Q: What does DFT-PBE give for AgCuGa$_{2}$Se$_{4}$ (I-4, #82) (-1% (001) biaxial strain) (remark: doubtful: the gap is so narrow that the bands may be crossed or inverted)?
A: The computed electronic band gap is 0.05 eV.